DFT results

At the r2SCAN+U+rVV10 level, CsYVBr<sub>6</sub> (P312) shows a valence band effective density of states N<sub>v</sub> at 300 K of 1.2e+21 cm^-3, an energy separation to the next valence band of the same spin of 0.00 eV and an absolute energy difference between the majority- and minority-spin VBMs of 1.63 eV.
According to r2SCAN, Li<sub>2</sub>PaNpO<sub>6</sub> (R-3) has a valence band effective density of states N<sub>v</sub> at 300 K of 9.9e+19 cm^-3, an energy separation to the next valence band of the same spin of 0.58 eV and an absolute energy difference between the majority- and minority-spin VBMs of 1.84 eV.
According to r2SCAN, Be<sub>2</sub>Am<sub>2</sub>GeO<sub>7</sub> (P-42<sub>1</sub>m) has a valence band effective density of states N<sub>v</sub> at 300 K of 1.9e+21 cm^-3, an energy separation to the next valence band of the same spin of 0.00 eV and an absolute energy difference between the majority- and minority-spin VBMs of 2.10 eV.
At the r2SCAN level, K<sub>2</sub>In<sub>2</sub>RuO<sub>6</sub> (C2/m) shows a valence band effective density of states N<sub>v</sub> at 300 K of 2.5e+20 cm^-3, an energy separation to the next valence band of the same spin of 1.81 eV and an absolute energy difference between the majority- and minority-spin VBMs of 0.69 eV.
According to r2SCAN+U, Li<sub>4</sub>CrGeO<sub>6</sub> (C2) has a valence band effective density of states N<sub>v</sub> at 300 K of 8.5e+19 cm^-3, an energy separation to the next valence band of the same spin of 0.19 eV and an absolute energy difference between the majority- and minority-spin VBMs of 0.82 eV.
At the r2SCAN+U level, W<sub>2</sub>(HPO<sub>4</sub>)<sub>3</sub>(PO<sub>4</sub>) (P1) shows a valence band effective density of states N<sub>v</sub> at 300 K of 5.1e+20 cm^-3, an energy separation to the next valence band of the same spin of 0.09 eV and an absolute energy difference between the majority- and minority-spin VBMs of 1.87 eV.
At the r2SCAN+U+rVV10 level, NaTi<sub>2</sub>I<sub>6</sub> (C2) shows a valence band effective density of states N<sub>v</sub> at 300 K of 1.9e+20 cm^-3, an energy separation to the next valence band of the same spin of 0.13 eV and an absolute energy difference between the majority- and minority-spin VBMs of 1.22 eV.
At the r2SCAN+U level, TiBO<sub>3</sub> (C2/c) shows a valence band effective density of states N<sub>v</sub> at 300 K of 2.3e+20 cm^-3, an energy separation to the next valence band of the same spin of 0.09 eV and an absolute energy difference between the majority- and minority-spin VBMs of 2.69 eV.
At the r2SCAN level, BaNiIO<sub>6</sub> (P312) shows a valence band effective density of states N<sub>v</sub> at 300 K of 1.8e+20 cm^-3, an energy separation to the next valence band of the same spin of 0.97 eV and an absolute energy difference between the majority- and minority-spin VBMs of 0.68 eV.
According to r2SCAN+rVV10, Rb3Cr2PuSe6 (C2/m) has a valence band effective density of states N<sub>v</sub> at 300 K of 1.1e+20 cm^-3, an energy separation to the next valence band of the same spin of 0.05 eV and an absolute energy difference between the majority- and minority-spin VBMs of 0.94 eV.
According to r2SCAN+U, NaNiIrF<sub>6</sub> (P-31c) has a valence band effective density of states N<sub>v</sub> at 300 K of 6.8e+21 cm^-3, an energy separation to the next valence band of the same spin of 0.00 eV and an absolute energy difference between the majority- and minority-spin VBMs of 0.01 eV.
According to r2SCAN+U, K<sub>4</sub>NiF<sub>6</sub> (R-3c) has a valence band effective density of states N<sub>v</sub> at 300 K of 4.2e+21 cm^-3, an energy separation to the next valence band of the same spin of 0.00 eV and an absolute energy difference between the majority- and minority-spin VBMs of 0.00 eV.
According to r2SCAN+U, monoclinic Cl6 Tl2 U1 (P21/c) has a valence band effective density of states N<sub>v</sub> at 300 K of 4.8e+20 cm^-3, an energy separation to the next valence band of the same spin of 0.00 eV and an absolute energy difference between the majority- and minority-spin VBMs of 1.13 eV.
According to r2SCAN+rVV10, CsAgScCl6 (C2) has a valence band effective density of states N<sub>v</sub> at 300 K of 1.9e+20 cm^-3, an energy separation to the next valence band of the same spin of 0.41 eV and an absolute energy difference between the majority- and minority-spin VBMs of 0.33 eV.
According to r2SCAN+U, Rb<sub>2</sub>SrMnF<sub>6</sub> (Fm-3m) has a valence band effective density of states N<sub>v</sub> at 300 K of 1.3e+21 cm^-3 and an energy separation to the next valence band of the same spin of 0.00 eV.
At the r2SCAN+U level, NaBaCrF<sub>6</sub> (P312) shows a valence band effective density of states N<sub>v</sub> at 300 K of 2.7e+21 cm^-3, an energy separation to the next valence band of the same spin of 0.00 eV and an absolute energy difference between the majority- and minority-spin VBMs of 2.31 eV.